First-principles data

## Tm5Pt2 intermetallic (C2/c)
r²SCAN+rVV10 results
volume: 25.0 Å³ per atom

## LaHfRh intermetallic (Pnma)
r²SCAN+rVV10 results
density: 9.93 g/cm³
energy above competing phases: 88 meV/atom
cohesive energy: 6.12 eV/atom
states at Fermi level: 1.14 per eV per atom

## Pb2La4I2Cl (P-3m1)
rev-vdW-DF2 results
volume: 35.7 Å³ per atom

## Ba6BiP3 (barium bismuth phosphide) (P21/m)
a photodiode's simulation (drift-diffusion, with HSE06's gap and AMSET on r²SCAN's bands) results
photodiode bandwidth: 0.83 GHz
bandwidth-efficiency product: 0.83 GHz
saturation current density: 47.5 A/cm²
quantum efficiency at 355 nm: 100 %

## barium sulphate(001) surface (Pnma)
r²SCAN+rVV10 results
surface energy: 0.54 J/m²

## elpasolite Rb2NaCuF6
r²SCAN+U results
formation energy: -2.58 eV per atom

## β-disilver selenide
r²SCAN results
net magnetic moment: 0.00 μB per atom

## ScVO3 (scandium vanadium oxide) (Ibca)
HSE06 results
calculated least direct gap: 2.53 eV

## Mg2Ag5Cd5 (C2/m)
r²SCAN results
resistivity at 300 K: 5.4 μΩ cm

## Mg2HgZn2Se5 (magnesium mercury zinc selenide) (I-4m2)
r²SCANh results
formation energy: -1.01 eV per atom

## NiPdSn2 (Pmc21)
anisotropic Eliashberg theory in r²SCAN results
superconducting temperature by anisotropic Eliashberg theory in r2SCAN: 0.0 K

## diamond-cubic Ge (Fd-3m)
HSE06 results
calculated least direct gap: 0.72 eV
density: 5.26 g/cm³
energy above competing phases: -2 meV/atom
lab value: density = 5.323 g/cm³ (cubic, 298 K)

## Ga2SbP (I-42d)
HSE06+D3 results
calculated band gap: 1.59 eV

## copper(I) aluminate (I-42d)
r²SCAN results
density: 4.66 g/cm³
energy above competing phases: 205 meV/atom
cohesive energy: 5.37 eV/atom
states at Fermi level: 0.03 per eV per atom
lab value: CuAlO2 (rhombohedral, R-3m): density = 5.104 g/cm³ (X-ray)

## Ag3NiF6 (silver nickel fluoride) (P21/c)
r²SCAN+U results
largest atomic moment: 1.68 μB
magnetisation: 0.09 T
lead of parallel spins over the best other order: 2 meV per magnetic atom

## Y4In2O (yttrium indium oxide) (P21/m)
Boltzmann equation in the hybrid HSE06 results
share of the lattice thermal conductivity that is tunnelling between modes at 300 K by the Boltzmann equation in HSE06: 5.73 %
mean width of the phonons, as a share of their frequency, in HSE06 at 300 K: 1.6 %